Crystal, Symmetry, Theory, Shear modulus [GPa], Young's modulus [GPa]
orthorhombic Ag3PTe4, Pmn2_1, r2SCAN+rVV10, 12, 33